Calculated properties

| formula | symmetry | functional | remark | electron effective mass m* [m_0] |
|---|---|---|---|---|
| monoclinic Sr$_2$Cu$_2$HfSe$_5$ | C2/m | r2SCAN meta-GGA | doubtful: the gap is so narrow that the bands may be inverted | 0.38 |
| tetragonal CaSiN$_2$ | I$\bar{4}$2d | DFT (PBEsol) | - | 1.31 |